Computed values

- Th3OsTe2 (C2/m), (001) surface: r2SCAN+rVV10 work function Φ 4.5 eV